{"compound": "LiCaSb", "space_group": "Pnma", "method": "DFT (r2SCAN)", "D_calc [g/cm3]": 3.80, "signed distance to the hull of all other phases (positive above) [meV atom⁻¹]": -85, "cohesive energy [eV/atom]": 3.18}
{"compound": "HoTiTaO6", "space_group": "P21/c", "method": "DFT (r2SCAN)", "D_calc [g/cm3]": 7.78, "signed distance to the hull of all other phases (positive above) [meV atom⁻¹]": -3}